* amorphous SiO2 bearing 4.1 silicon-bound CH3 groups per square nanometer, C atom (in a molecule with no bond to the surface; bonded to 3 H and C; one of 4 alike) of intact adsorbed Si(OEt)4, surface coverage 0.69 nm⁻²: HSE06 ΔSCF on r2SCAN+rVV10 geometries (remark: its lab check passed, but had no case like this; one small patch, and a learned potential made the glass) BE(C 1s) relative to E_vac of the surface prior to adsorption (single-line experimental calibration) 289.33 eV
* Ru(0001), with a quarter layer of O in hcp hollows (2×2), C atom (in C2H6N; bonded to 3 H and N; C-N 1.47 Å) of the adsorbed product of the step SiMe3(NMe2) → SiMe3* + NMe2*, coverage 0.99 per nm²: PBEsol ΔSCF on r2SCAN+rVV10 geometries (remark: its lab check passed, but had no case like this; the product may have lower forms) binding energy of the C 1s photoemission line (zero at the Fermi level, calibrated using one measured line) 285.11 eV
* hydroxylated monoclinic HfO2(-111), with 2.3 terminal OH and 2.3 bridging OH per nm², C atom (bonded to 3 H and C) of intact adsorbed BuPO3H2, coverage 0.76 per nm²: PBEsol ΔSCF on r2SCAN+rVV10 geometries (remark: its lab check passed, but had no case like this; at best metastable, as a reacted form is lower) BE(C 1s) relative to E_vac of the surface prior to adsorption (single-line experimental calibration) 289.65 eV